crystal & symmetry & system & theory & remark & result \\
\hline
HgZn2S3 & P63mc & neutral Hg-on-S antisite (next to 4 Zn), 36-atom cell, from the pure elements & MACE-MPA-0 (machine-learned potential) & - & E$_{form}$ 3.05 eV \\
CaC$_{2}$-I(110) & I4/mmm & 16.2 Å thick film & PBEsol+D3 & - & E$_{vac}$ − E$_{VBM}$ 4.94 eV \\
α-TiNBr & Pmmn & sheet, 2 layers & vdW-DF-C09 & - & cleavage energy E$_{cl}$ 0.36 J/m^2 \\
orthorhombic NiGe & Pnma & (100) surface, 7.9 Å film & PBE & doubtful: it includes the strain energy of another functional's geometry & surface energy σ 1.65 J/m^2 \\